Computed values

Compound, Symmetry, System, Functional, Remark, Result
cubic MgZn3Se4, P-43m, "Bi_Zn, chemically ordered alloy", r²SCAN with HSE06 band edges + a polaron self-interaction correction, "spin-orbit coupling matters here, and is left out; the host's gap may be too narrow", E(+/0) - E_VBM 1.94 eV; E_CBM - E(+/0) 0.70 eV
"hydroxylated monoclinic HfO2(-111), with 2.3 terminal OH and 2.3 bridging OH per nm²", -, "band of the C-H stretch of CH bonded to two C and Hf (10 modes per cell) at the reacting site after the step O-H* + HfCp2Cl2 → O-Hf(C5H5)2Cl* + HCl, 1.3 nm² cell", r²SCAN+rVV10, such values missed their lab check in r2SCAN+rVV10; the product may have lower forms, intensity-weighted average harmonic wavenumber 3203 cm⁻¹; ν_anh (Morse estimate) 3077 cm⁻¹; harmonic frequency with H replaced by D 2371 cm⁻¹
amorphous indium gallium zinc oxide with an atomic ratio of In:Ga:Zn = 1:3:6, -, "Ga atom (bonded to 4 O at 1.84 to 1.89 Å), defect-free quenched configuration #7", HSE06 on r²SCAN geometries, such values missed their lab check; a learned potential made the glass, ⁷¹Ga NMR quadrupolar coupling parameter C_Q 17.4 MHz
DB_As (back bonds to 2 Ga + 1 Al) near the Al2O3/GaAs interface on the As-terminated (001) face of GaAs, -, "1.0 Å into the GaAs from interface 2, the lower As-terminated (001) face of GaAs against Al2O3, total charge 0, reaction: As-H + H2O → As-OH + H2", r²SCAN + transition-state theory with a kT/h prefactor, "one path at one site in one model; more than one step, with one saddle converged; not checked against measurements", "log10(k_forward [s⁻¹]), ZPE included, at 125 °C -21.1; log10(k_forward [s⁻¹]), ZPE included, at 400 °C -6.9; decadic logarithm of the ZPVE-corrected rate constant of the reverse reaction in s⁻¹ at 125 °C -24.4; decadic logarithm of the ZPVE-corrected rate constant of the reverse reaction in s⁻¹ at 400 °C -8.9"
interstitial O near the interface of amorphous SiO2 on amorphous InGaZnO4, -, "4.7 Å into the amorphous InGaZnO4 from interface 1, bonded to 1 Ga + 1 In + 1 O at charge +2, bonded to 2 Ga + 2 In at charge -2, Fermi level at the VBM of amorphous InGaZnO4, against O2 molecules", HISS, one site in one model; includes a wider rearrangement of the stack; not converged with the cell's size; not checked against measurements, formation energy for a defect charge of -1 4.21 eV; formation energy for a defect charge of -2 5.99 eV
monolayer NbOI2 in the NbOI2-type structure, -, "+4% equibiaxial strain, relaxation seeded with a polar structure", HSE06 on r²SCAN+rVV10 geometries, not checked against measurements, 2D electric polarization in the plane of the sheet 197 pC/m; effective charge per metal atom averaged over the polar displacement 8.0 e
gas-phase dissociation W(CO)5(PMe3)⁻ → W(CO)4(PMe3)⁻ + CO, -, -, ωB97M-V//ωB97X-D3(BJ), not checked against measurements; more diffuse functions might bind the anion more, 0 K dissociation energy 0.43 eV
the reaction Ti(CH3CH(CH3)O)4* → Ti(CH3CH(CH3)O)3(CH3C(CH3)O)* + H* on Si-terminated C54-TiSi2(111), -, -, harmonic transition-state theory on r²SCAN+rVV10//rev-vdW-DF2, the same calculation in rev-vdW-DF2 missed its lab check on barriers; DFT didn't follow the whole path, log10 k_fwd (s⁻¹) at 200 °C 1.2; log10 k_fwd (s⁻¹) at 300 °C 3.1; log10 k_fwd (s⁻¹) at 400 °C 4.5
clean Si(100)-p(2×2) buckled-dimer surface after addition of 6.8 HBr per nm², -, "recoil ejection of SiBr3(SiH) from the surface, 1.18 nm² cell, 0 K, one simulation of a 7.341 eV kick along the outward normal to the whole SiBr3(SiH) unit, which is anchored by 2 Si-Si bonds and whose Si sits 3.10 Å below the top atom", r²SCAN molecular dynamics, -, Δr_max of the slab atoms as the ejected SiBr3(SiH) comes clear 0.54 Å
"cleavage of the Si–O bond in Si(OSiH3)2(CH3)-OSiH3, a molecular model of low-k organosilicate glass, by aqueous H3PO4 + H3O⁺", -, "3 extra explicit H2O, [preassociated etchant] = 1 M, direct route, no adduct", ωB97M-V/SMD//B3LYP-D4, this method missed its lab check, "electronic energy of the transition state relative to the separated reactants (Si-O forms, Si-O breaks and 2 H transfers) 8.7 kJ/mol"
hydroxylated α-Al2O3(0001) with 15.3 bridging OH/nm², -, "reaction O-H* + (O)2SiHCl* → (O)3SiH* + HCl (later ligand exchange; following O-H* + SiHCl3 → O-SiHCl2* + HCl and then O-H* + O-SiHCl2* → (O)2SiHCl* + HCl; the grafted Si is bonded to two O of the surface), lateral cell area of 1.37 nm²", r²SCAN+rVV10, this method missed its lab check on barriers; the saddle covers only part of the step, barrier height 0.75 eV; overall kinetic barrier for reaction and desorption (largest cumulative climb between any state and a later one) 0.89 eV
GeO2/Ge(001) interface, -, "interstitial H (charge -1; 2.6 Å into the amorphous GeO2 from the interface; nearest its centre are H at 0.0 Å, O at 1.0 Å and O at 2.3 Å) in a stack", PBEsol on HSE06 geometries, "atoms' shifts narrowly missed their lab check; one small model of the interface; atoms move off their sites; the H stays a proton, with its electrons on the stack's own atoms", initial-state contribution to the defect-induced O 1s binding-energy shift of an atom 3.7 Å from the defect's center -0.02 eV; initial-state contribution to the defect-induced Ge 2p binding-energy shift of an atom 3.9 Å from the defect's center -1.27 eV; initial-state contribution to the defect-induced O 1s binding-energy shift of an atom 4.0 Å from the defect's center -0.16 eV